Compound; Symmetry; System; Theory; Remark; Isotropic ²⁹Si hyperfine coupling a [MHz]; Axial ²⁹Si hyperfine coupling b (A∥ = a + 2b) [MHz]
β-silicon nitride; P6_3/m, hexagonal; vanadium incorporated on the Si sublattice, charge -1, spin 1, about Cs symmetry, nucleus: Si with 4 N at 1.69 to 1.75 Å, 3.16 Å from the atom with the most spin, mean of 2 alike; DD-PBE0 on HSE06 geometries; the isotropic part lacks core polarization; -11.5; -0.88
4H-silicon carbide; P6_3mc, hexagonal; Ga–O defect pair (Ga(Si)–O(i)), 4H polytype, charge 0, spin 1/2, on the quasi-cubic site of Si, about Cs symmetry, nucleus: Si with 1 O at 1.65 Å and 3 C at 1.84 to 1.85 Å, 2.63 Å from the atom with the most spin; HSE06; the isotropic part lacks core polarization; -56.5; -4.08
h-BN; P63/mmc; Si on B's site next to a vacancy of B, at the measured lattice, charge -1, spin 1/2, about C1 symmetry, nucleus: Si with 4 N at 1.64 to 1.92 Å, part of the defect, 4.01 Å from the atom with the most spin; r²SCAN on HSE06 geometries; the isotropic part lacks core polarization; 0.37; 0.34
silicon-I; -; Au–Sb defect pair (AuSi–SbSi), charge -1, spin 1/2, about Cs symmetry, nucleus: Si with 4 Si at 2.32 to 2.36 Å, 3.84 Å from the atom with the most spin, mean of 2 alike; r²SCAN on HSE06 geometries; the isotropic part lacks core polarization; -21.7; -2.63